{"compound": "amorphous In2O3", "system": "In atom (bonded to 5 O; 3.79 Å from the defect) at interstitial H (charge -1; as a hydroxyl; nearest metals In at 2.6 Å, In at 2.7 Å, In at 3.0 Å, In at 3.1 Å and In at 3.2 Å)", "method": "LAK on r²SCAN geometries", "remark": "such values missed their lab check, which had only other elements; a learned potential made the glass; it may ionize in a larger cell; metals trap two of the electrons, and in HSE06 such forms are almost never as stable as charge +1; includes a lasting rearrangement of the glass", "¹¹⁵In quadrupolar coupling constant C_Q [MHz]": 199}
{"compound": "amorphous InGaZnO4 of low density (5.53 g/cm³)", "system": "In atom (bonded to 6 O; to 5 O without the defect; 3.20 Å from the defect) at interstitial H (charge -1; as a hydroxyl; nearest metals Ga at 2.3 Å, Ga at 2.4 Å, Ga at 3.0 Å, Ga at 3.0 Å and Ga at 3.1 Å)", "method": "HSE06 on r²SCAN geometries", "remark": "such values missed their lab check, which had only other elements; a learned potential made the glass; metals trap two of the electrons, and in HSE06 such forms are almost never as stable as charge +1; includes a lasting rearrangement of the glass", "¹¹⁵In quadrupolar coupling constant C_Q [MHz]": 186}
{"compound": "amorphous multicomponent oxide with In, Ga and Zn cations in a mole ratio of 10:1:1", "system": "In atom (bonded to 5 O at 2.09 to 2.27 Å), defect-free, melt-quenched sample 2", "method": "LAK on r²SCAN geometries", "remark": "such values missed their lab check, which had only other elements; a learned potential made the glass", "¹¹⁵In quadrupolar coupling constant C_Q [MHz]": -122}
{"compound": "amorphous multicomponent oxide with In, Ga and Zn cations in a mole ratio of 2:1:1", "system": "In atom (bonded to 6 O; 3.89 Å from the defect) at an O vacancy (charge +2; the missing O was bonded to 1 In, 1 Ga and 2 Zn; nearest metals Zn at 1.9 Å, In at 2.4 Å, Zn at 2.8 Å, Ga at 2.8 Å and Ga at 3.6 Å)", "method": "LAK on r²SCAN geometries", "remark": "such values missed their lab check, which had only other elements; a learned potential made the glass; includes a lasting rearrangement of the glass", "¹¹⁵In quadrupolar coupling constant C_Q [MHz]": -190}
{"compound": "amorphous multicomponent oxide with In, Ga and Zn cations in a mole ratio of 3:1:2", "system": "In atom (bonded to 5 O; to 6 O without the defect; 2.65 Å from the defect) at an O vacancy (charge +2; the missing O was bonded to 1 In, 1 Ga and 2 Zn; nearest metals Zn at 2.3 Å, In at 2.7 Å, Zn at 2.7 Å, Ga at 2.9 Å and Ga at 3.3 Å)", "method": "LAK on r²SCAN geometries", "remark": "such values missed their lab check, which had only other elements; a learned potential made the glass", "¹¹⁵In quadrupolar coupling constant C_Q [MHz]": 218}
{"compound": "amorphous In-Ga-Zn oxide (In:Ga:Zn = 4:1:1)", "system": "In atom (bonded to 5 O at 2.04 to 2.21 Å), defect-free, quenched sample 4", "method": "LAK on r²SCAN geometries", "remark": "such values missed their lab check, which had only other elements; a learned potential made the glass", "¹¹⁵In quadrupolar coupling constant C_Q [MHz]": -224}
{"compound": "amorphous multicomponent oxide with In, Ga and Zn cations in a mole ratio of 3:1:1", "system": "In atom (neighbours O at 2.02, 2.03, 2.09 and 2.16 Å; nearest metal In at 3.23 Å; 2.1 Å from the defect) at an O vacancy (charge +2; the missing O was bonded to 3 In; nearest metals In at 2.1 Å, In at 2.2 Å, In at 2.3 Å, In at 3.2 Å and In at 3.3 Å)", "method": "HSE06 on r²SCAN geometries", "remark": "such values missed their lab check, which had only other elements; a learned potential made the glass", "¹¹⁵In quadrupolar coupling constant C_Q [MHz]": 334, "quadrupolar asymmetry parameter η_Q": 0.69}
{"compound": "amorphous multicomponent oxide with In, Ga and Zn cations in a mole ratio of 2:1:3", "system": "In atom (bonded to 6 O; 3.00 Å from the defect) at an O vacancy holding two H (charge +2; as one H on metal and a hydroxyl; the missing O was bonded to 1 In and 2 Zn; nearest metals Zn at 1.9 Å, In at 2.2 Å, Zn at 2.4 Å, In at 3.1 Å and Zn at 3.6 Å)", "method": "r2SCAN", "remark": "such values missed their lab check, which had only other elements; a learned potential made the glass", "¹¹⁵In quadrupolar coupling constant C_Q [MHz]": -100, "quadrupolar asymmetry parameter η_Q": 0.50}
{"compound": "amorphous InZnO_x (In/Zn = 1/1)", "system": "In atom (bonded to 5 O and 1 H; to 6 O without the defect; 2.27 Å from the defect) at an O vacancy holding two H (charge 0; as two H on metals; the missing O was bonded to 4 In; nearest metals In at 2.1 Å, In at 2.1 Å, In at 2.3 Å, In at 2.5 Å and In at 3.5 Å)", "method": "r2SCAN", "remark": "such values missed their lab check, which had only other elements; a learned potential made the glass; includes a lasting rearrangement of the glass", "¹¹⁵In quadrupolar coupling constant C_Q [MHz]": 196, "quadrupolar asymmetry parameter η_Q": 0.86}
{"compound": "amorphous InGaO_x (In/Ga = 1/2)", "system": "In atom (bonded to 6 O; to 5 O without the defect; 3.14 Å from the defect) at interstitial H (charge +1; as a hydroxyl; nearest metals Ga at 2.5 Å, In at 2.6 Å, In at 2.6 Å, In at 2.9 Å and In at 2.9 Å)", "method": "HSE06 on r²SCAN geometries", "remark": "such values missed their lab check, which had only other elements; a learned potential made the glass; includes a lasting rearrangement of the glass", "¹¹⁵In quadrupolar coupling constant C_Q [MHz]": 117}
{"compound": "amorphous InGaO_x (In/Ga = 3/1)", "system": "In atom (neighbours O at 2.11, 2.14, 2.15, 2.21, 2.34 and 2.40 Å; nearest metal In at 3.24 Å; 2.05 Å from the defect) at an O vacancy (charge +2; the missing O was bonded to 2 In and 1 Ga; nearest metals In at 2.1 Å, Ga at 2.4 Å, In at 2.8 Å, In at 3.1 Å and In at 3.5 Å)", "method": "HSE06 on r²SCAN geometries", "remark": "such values missed their lab check, which had only other elements; a learned potential made the glass; includes a lasting rearrangement of the glass", "¹¹⁵In quadrupolar coupling constant C_Q [MHz]": 137, "quadrupolar asymmetry parameter η_Q": 0.62}